crystal & symmetry & theory & B$_{0}$ [GPa] \\
\hline
GdO$_{16}$V$_{4}$Y$_{3}$ & C222, no. 21 & r2SCAN+U & 138 \\
Bi$_{8}$S$_{3}$ & R$\bar{3}$m, no. 166 & r²SCAN & 29 \\
CoMn$_{3}$Si$_{4}$ & R3, no. 146 & r²SCAN & 186 \\
Ba$_{2}$INi$_{2}$ & R$\bar{3}$m, no. 166 & r²SCAN & 36 \\
Ir$_{2}$PdSc$_{4}$ & I4/mmm, no. 139 & r²SCAN & 107 \\
CrSi$_{4}$Ti & P2, no. 3 & r²SCAN & 160 \\
InNi$_{2}$Sc & Fm$\bar{3}$m, no. 225 & GGA-PBEsol & 136 \\
NbRu$_{2}$Sc & Fm$\bar{3}$m, no. 225 & r²SCAN & 208 \\
antiperovskite InNSc$_{3}$ & - & r²SCAN & 113 \\
K2GeAs2 & Ibam & r2SCAN+rVV10 & 24 \\
MoPd$_{3}$ & R$\bar{3}$m, no. 166 & r²SCAN & 207 \\
ordered Ga$_{0.5}$Al$_{1.5}$O$_{3}$ & P$\bar{1}$, no. 2 & r2SCAN+rVV10 & 202 \\
Ti2CN & Imma & GGA-PBEsol & 286 \\
ordered InTe$_{0.75}$Se$_{0.25}$ & P2/c, no. 13 & r2SCAN+rVV10 & 52 \\
K$_{3}$SbSe$_{4}$ (potassium tetraselenoantimonate) & R3c, no. 161 & r2SCAN+rVV10 & 17 \\
Au$_{3}$Cd$_{5}$ & I4/mcm, no. 140 & r²SCAN & 88 \\